DFT results

Q: What does r²SCAN+rVV10 give for a full inhibitor layer of tris(dimethylamino)(methyl)silane (bound by SiMe(NMe2)3 → SiC7H20N3* + ½ H2) on pristine Cu(111) (1.48 nm² slab cell, inhibitor loading 2.0 molecules/nm²) (remark: this method missed its lab check on layers' densities and losses; the full layer is unfavourable at 200 °C and 100 Pa; this layer may not form)?
A: The mean reaction energy per molecule is -0.19 eV and the reaction energy of putting back the most weakly held molecule is -0.18 eV.

Task: estimate the r²SCAN with HSE06 band edges result for chromium substituting for zinc (Cr_Zn) in ZnInGaO4 [R3m] (best-case growth conditions for incorporation, μ_Cr = -1.77 eV and μ_Zn = -0.21 eV with the elemental standard states as zero) (remark: an unsure finite-size correction; not checked against measurements).
Answer: formation energy with Fermi level at valence band top (charge +4) -4.99 eV and formation energy with Fermi level at valence band top (charge +3) -4.63 eV

Q: What does LDA give for wurtzite GaN with La on 33.3% of the cation sites ((0001) film at +1% biaxial strain, one quasi-random Ga32La16N48 cell, single domain) (remark: not checked against measurements)?
A: The elastic constant C11 is 172 GPa, the elastic constant C12 is 100 GPa, the elastic constant C13 is 100 GPa, the elastic constant C33 is 191 GPa and the elastic constant C44 is 35 GPa.

Task: estimate the optB88-vdW//r²SCAN+rVV10 result for the reaction O-H* + TiBr4 → O-TiBr3* + HBr on model SiOCH: methylated a-SiO2, 2.8 Si-CH3 nm⁻², 1.4 OH nm⁻² (1.45 nm² supercell) (remark: r2SCAN+rVV10 missed its lab check on barriers; one patch of a glass that a learned potential made; the slab may have a lower form).
Answer: activation barrier (from the adsorbed state) 0.49 eV and transition-state energy (relative to the separated reactants) -0.16 eV

Q: What does GGA-PBEsol give for the Σ77 (645)[11-2] symmetric tilt grain boundary in CsCl-type NiAl (remark: not checked against measurements; a lower structure may exist; the cut leaves faces that lie above the crystal's plain ones; may depend on the cell's size)?
A: The work of separation is 3.72 J/m².

Task: estimate the transition-state theory on rev-vdW-DF2//r²SCAN+rVV10 result for the reaction [C5H13O2Si]* + Ru(tmm)(CO)3 → [C5H13O2Si]Ru(tmm)(CO)2* + CO (Ru(tmm)(CO)3 = tricarbonyl(trimethylenemethane)ruthenium) at a full inhibitor layer of trimethoxy(propyl)silane (bound by Si(nPr)(OMe)3 + H* → SiC5H13O2* + CH4O; 2.5 per nm²) on a-HfO2 slab with 6.7 surface OH per nm² (supercell area 1.19 nm², p_gas = 10 Pa) (remark: not checked against measurements; one patch of a glass that a learned potential made; with estimated vibrations).
Answer: log10 of the net rate per site in s⁻¹, ignoring competing reactions (150 °C) -18.1, log10 of the net rate per site in s⁻¹, ignoring competing reactions (250 °C) -14.7 and log10 of the net rate per site in s⁻¹, ignoring competing reactions (350 °C) -12.4

Q: What does ωB97M-V//r²SCAN+rVV10 with a CCSD(T) cluster correction give for the etch step (*Si)SiHF2 → *SiF + SiHF(g) (SiHF leaving) on mono-H-terminated Si(111), one H per top-layer Si (1.15 nm² surface cell) (remark: r2SCAN+rVV10 missed its lab check on barriers; the products lie above the transition state; the saddle covers only part of the step; the saddle may be that of another motion)?
A: The activation barrier is 2.44 eV and the overall barrier (largest rise from any state to a later one, desorption included) is 2.75 eV.

Q: What does r²SCAN give for interstitial N in Ir [Fm-3m]?
A: The relaxation volume (216-site supercell) is 11.1 Å³, the distance from the defect atom to the nearest Ir atom is 1.90 Å and the Bader charge of the N defect atom is -0.93 e.

Task: estimate the ωB97X-D3(BJ) result for gaseous GaF2Br (name: bromodifluorogallium).
Answer: Ga-F distance (center to ligand) 1.735 Å, Ga-Br distance 2.229 Å, Br-Ga-F angle 122 degrees and F-Ga-F angle 116 degrees

Q: What does HSE06 on r²SCAN+rVV10 geometries give for a vacuum-separated ZrO2 (101) slab containing 8 cation planes and constructed from the non-centrosymmetric orthorhombic structure (space group Pca2_1) (polar axis c, with 1 × (O²⁻ added on the positive face and O²⁻ taken off on the negative face) per 37 Å² cell) (remark: not checked against measurements)?
A: The energy of the crystal that it was cut from relative to the bulk monoclinic (P21/c) phase is 62.7 meV per cation, the vacuum level at the polarization's positive face minus that at its negative face is 1.34 eV and the change in ionisation energy from the bare film (from the bulk band edge, mean of both faces) is -0.72 eV.

Q: What does HSE give for a +2 charged peroxide defect (self-trapped holes) in amorphous indium gallium zinc oxide (In:Ga:Zn = 1:3:2) (on atoms within a few Å of an O site at the top of the valence band, originally bonded to Zn at 1.93 Å, Zn at 2.07 Å, In at 2.09 Å, Zn at 2.14 Å) (remark: a learned potential made the glass; not checked against measurements, and a related check on crystals missed; one site in one model)?
A: The transition level below conduction band (+2/0) is 2.20 eV and the transition level above valence band (+2/0) is 0.74 eV.

Task: estimate the r²SCAN+rVV10 result for (3-aminopropyl)triethoxysilane adsorbed on bare Ru(0001) (molecular adsorption, coverage 0.63 nm⁻²).
Answer: net Bader charge on the adsorbate 0.04 e and work function change on adsorption -1.96 eV